First-principles data

Crystal, Space group, Functional, Remark, Hole effective mass (harmonic mean over directions) [mₑ]
RbInO2, R-3m, DFT (r2SCAN), doubtful, 1.368
CsAg2Cl2I, P2_1/m, DFT (PBEsol), doubtful, 1.812
Ag3In2GaTe6, C2, r2SCAN+D3(BJ)-ATM, doubtful: the gap is so narrow that the bands may be inverted, 0.107
CsCaBr2Cl, Cmmm, DFT (PBEsol), doubtful, 1.243